Crystal & Space group & System & Functional & Remark & Result \\
\hline
RuNbO$_{4}$ & Cmmm, #65 & - & r2SCAN, for the best-conducting or the mean polarisation & above a zero of ε1 at 1.27 eV that is too damped to count & lowest plasmon energy for the most conductive or the average polarisation 8.59 eV \\
PaVO$_{5}$ & Pbcm, #57 & (031) face & r2SCAN+rVV10 & - & E$_{vac}$ − E$_{VBM}$ 7.13 eV \\
SrSc$_{2}$Te$_{4}$ & Pnma, #62 & - & HSE & - & calculated minimum direct band gap 1.14 eV \\
Cd(NH$_{2}$)I & Pmma, #51 & - & r2SCAN+D4 & - & average volume per atom 18.6 Å³ per atom \\